DFT results

HISS gives a neutral Nb-on-Co antisite (next to 4 Co, 2 Cr and 6 Nb) in NbCrCo [Amm2] (36-atom cell) a D(E) averaged from about 0.4 eV below to about 0.4 eV above EF of 0.687 states/eV per atom.